Computed values

Calculations on beta-copper(II) pyrovanadate with r2SCAN+U+rVV10 yield a calculated density of 3.92 g/cm3 and a decomposition energy ΔE_d (compound minus competing phases) of 14 meV atom⁻¹. As measured, it has a density of 3.869 g/cm³ (β (ziesite), calculated from X-ray cell).